Calculations on interstitial H next to interstitial H in BN in F-43m (charge 0, C3v symmetry) with PBEsol at r²SCAN's lattice yield a H–N bond length at the defect of 1.001 Å, a r(H···N), nearest acceptor faced by the defect's H closest to N of 2.022 Å and a d_min(H–B) at the defect of 1.110 Å.